[r2SCAN meta-GGA] rhombohedral Mn6Zn7 [R-3m, no. 166] (remark: not the ground state): bulk modulus B = 92 GPa
[GGA-PBEsol] tetragonal Al5Pt4Mn [P4/mmm, no. 123]: bulk modulus B = 187 GPa
[PET-OMat-S (machine-learned potential)] rhombohedral Sn2Ge2SSeTe2 [R3m, no. 160]: bulk modulus B = 29 GPa
[PET-OMat-S (machine-learned potential)] tetragonal ZrNi2Sb2 [I4/mmm, no. 139]: bulk modulus B = 117 GPa
[GGA-PBEsol] RbBaP [F-43m]: bulk modulus B = 25 GPa
[PET-MAD-S 1.6 (machine-learned potential)] YB12 [Fm-3m]: bulk modulus B = 204 GPa
[GAM] BaAuO2 [Cmmm]: bulk modulus B = 67 GPa
[WC] alpha-quartz germania [P3121, no. 152]: bulk modulus B = 42 GPa; vs lab value: bulk modulus 34.3 GPa (quartz structure, isothermal, no pressure derivative given, static compression)
[MACE-MPA-0 (machine-learned potential)] rhombohedral SrInB2O6 [R-3, no. 148]: bulk modulus B = 88 GPa
[GGA-PBEsol] tetragonal Sb2InSn [P4/mmm, no. 123]: bulk modulus B = 59 GPa
[PET-OMat-S (machine-learned potential)] hexagonal CrCoGe [P-62m, no. 189]: bulk modulus B = 142 GPa
[MACE-MPA-0 (machine-learned potential)] CaYCu2Ga [Imm2], on the lattice of CaYIr2Ga: bulk modulus B = 53 GPa